Computed values

crystal  case  functional  remark  Fermi-level-independent charge state in the band gap of amorphous In₃GaZn₂O₈ [e]
In_Al point defect close to the interface of amorphous Al₂O₃ on amorphous In₃GaZn₂O₈  site in the amorphous Al₂O₃ film, 1.0 Å off interface 2, CN = 5 (O)  HSE06  one site in one model; shallow levels aren't counted  0.00